First-principles data

- C dangling bond (backed by three Si) with added F near the interface of nitrided SiO2 on the polar faces of 4H-SiC, 1.0 Å into the 4H-SiC from interface 2, the C face, (000-1), of 4H-SiC against nitrided SiO2: r²SCAN (remark: one site in one model; shallow levels aren't counted; a lower structure may be missing) thermodynamically stable charge state over the entire 4H-SiC band gap 0.00 e
- missing O atom near the interface of Al₂O₃ with 4H-SiC(0001), 5.4 Å into amorphous Al₂O₃ from interface 1 (Si face, (0001), of 4H-SiC), site bonded to 3 Al: r²SCAN (remark: one site in one model; shallow levels aren't counted) thermodynamically stable charge state over the entire 4H-SiC band gap 0.00 e